Simulation summary

Calculations on an O atom (in ClMoO2; bonded to Mo, and to Sn of the surface) of the adsorbed product of the step MoO2Cl2 → MoO2Cl* + Cl* on clean (110) face of SnO2 in the rutile structure (adsorption density 0.78 nm⁻²) with PBEsol ΔSCF on r2SCAN+rVV10 geometries (remark: not checked against measurements; the product may have lower forms; less sure, as electrons probably drifted into a level that the hole pulls down) yield an O 1s core-electron binding energy shift (ΔCEBE) relative to O bound to Mo in an isolated MoO2Cl2 molecule of -1.38 eV. Calculations on an H atom (of a hydroxyl; nearest O at 1.060 and 1.33 Å; its O has Zn at 1.95 Å (which has 4 O), In at 2.21 Å (6 O), In at 2.21 Å (5 O)) at interstitial H (charge -1; as a hydroxyl; nearest metals Zn at 2.2 Å, In at 2.4 Å, Zn at 2.5 Å, In at 2.6 Å and Zn at 2.6 Å) in In-Zn-O in the amorphous phase (In:Zn at. ratio 1:3) with LAK on r2SCAN geometries (remark: such values missed their lab check, which had only other elements; a learned potential made the glass; it may ionize in a larger cell; metals trap two of the electrons, and in HSE06 such forms are almost never as stable as charge +1; includes a lasting rearrangement of the glass) yield a C_Q (e²qQ/h) of ²H of 0.085 MHz and an EFG tensor asymmetry of 0.17. With CCSD(T)//ωB97X-D3(BJ), we obtain for the gas-phase dissociative electron attachment e⁻ + CuEt → Cu⁻ + C2H5 (remark: not checked against measurements) a reaction threshold energy from thermochemistry at 0 K of 1.09 eV. Calculations on a free-standing (001) slab of polar orthorhombic (Pca21) Hf0.5Zr0.5O2 with 2 cation layers (c is the polar axis, cation planes alternate between Hf and Zr, equilibrium in-plane lattice, areas of the original cut, nothing adsorbed, face names follow the as-cut polarization) with one-shot HSE06 on r2SCAN+rVV10 orbitals and geometries (remark: not checked against measurements; the film left that phase as it relaxed, and what it became depends on the search) yield a surface excess energy per unit area relative to the parent crystal, averaged over both sides of 0.637 J/m2 and an E_rel (reference: bulk monoclinic P21/c) of 592.1 meV per cation. Calculations on the F_O defect in amorphous InGaZnO4 with a low mass density of 5.53 g cm⁻³ (originally four-coordinate O site, 2.07 Å to Zn, 2.09 Å to In, 2.15 Å to In, 2.17 Å to Zn) with HISS (remark: a learned potential made the glass; not checked against measurements; one site in one model) yield an energy change on filling the oxygen vacancy from ½F2 (charge 0 before and +1 after, Fermi level at the conduction band edge, negative if favourable) of -4.25 eV and an energy change on filling the oxygen vacancy from ½F2 (charge +2 before and +1 after, Fermi level at the conduction band edge, negative if favourable) of -5.27 eV. Calculations on CH2C(ads) on NiAl(110) with Al/Ni termination with rev-vdW-DF2 (remark: this method missed its lab check) yield a formation energy ΔE_f with respect to gaseous CH4 and H2 of 2.65 eV. Calculations on an inhibitor layer of benzoic acid (bound by PhCOOH + OH* → C7H5O2* + H2O) on methylated amorphous SiO2 (a model of SiOCH), with 2.8 Si-CH3 and 1.4 OH per nm² (1.45 nm² cell) with rev-vdW-DF2//r2SCAN+rVV10 (remark: r2SCAN+rVV10 missed its lab check on layers' densities and losses; another form might fill its gaps; one patch of a glass that a learned potential made; the slab may have a lower form; this layer may not form) yield a maximum coverage before sites run out or added molecules gain over 0.6 eV less than the first of 0.7 molecules per nm². Calculations on an O atom (neighbours In at 2.07 Å (which has 4 O), In at 2.13 Å (4 O), In at 2.26 Å (5 O), In at 2.29 Å (5 O); 3.95 Å from the defect) at an O vacancy (charge +2; the missing O was bonded to 4 In; nearest metals In at 2.2 Å, In at 2.3 Å, In at 2.3 Å, In at 2.7 Å and In at 3.6 Å) in amorphous In2O3 with r2SCAN with half a core hole (remark: such values missed their lab check; a learned potential made the glass; includes a lasting rearrangement of the glass) yield a chemical shift of the O K absorption edge onset vs. the same atom with the defect absent of 0.03 eV and a defect-induced shift of the same atom's O K-edge absorption centroid of -0.26 eV.